Simulation summary

Within PBEsol, Ba4SbI4Cl (space group Immm) (remark: doubtful: the cell and its end members may not have kept one structure) is found to have a ΔH_mix relative to Ba4SbI5 (C2/m) and Ba4SbCl5 (C2/m) of 13.61 meV per atom.